DFT results

Compound & Space group & Case & Functional & net spin moment [μ_B/atom] & lab value \\
\hline
MnNiF4 & No. 65 & -1% biaxial strain parallel to (001) & GGA-PBEsol & 0.5 & - \\
LaMnCo & Imma & +3% biaxial strain in the (001) plane & LDA (VWN) & 1.1 & - \\
Lu2VAl8 & P4/mmm & - & GGA-PBE & 0.0 & - \\
Pb2HfMnO6 & No. 99 & - & r²SCAN & 0.3 & - \\
BiVSe4 & No. 65 & - & revPBE & 0.1 & - \\
CrAu4 & No. 87 & ε_[100] = +0.5%, uniaxial & GGA-PBEsol & 0.8 & - \\
W3VSe4Te4 & No. 156 & - & PW91 & 0.1 & - \\
RuCu2 & Fm-3m & on the lattice of CoCu2 & GGA-PBEsol & 0.5 & - \\
FeCoSn2 & P6/mmm & +3.6% biaxial strain in the (0001) plane & r²SCAN+rVV10 & 1.0 & - \\
hexagonal LuFeO3 & No. 185 & ε_[0001] = -2.4%, uniaxial & GGA-PBE & 0.8 & unstrained LuFeO3 (orthoferrite, Pnma): saturation moment per atom = 0.0108 μB (in a saturating field, weak ferromagnetic moment of canted antiferromagnet) \\
CoPd2Ni & No. 8 & - & GGA-PBE & 0.8 & - \\
FeCo3 & Pmm2 & +0.5% biaxial strain in the (001) plane & GGA-PBEsol & 1.8 & - \\
CoZnOS & P3m1 & +1.2% biaxial strain in the (0001) plane & GGA-PBEsol & 0.7 & - \\
nickel orthogermanate & No. 227 & FM state & DFT-LDA & 0.6 & - \\
Al3FeCo2Ni2 & No. 107 & +1.6% strain along [100], no Poisson relaxation & GGA-PBE & 0.6 & - \\
V2SSe3 & No. 156 & -2% biaxial strain parallel to (0001) & r²SCAN+rVV10 & 0.3 & - \\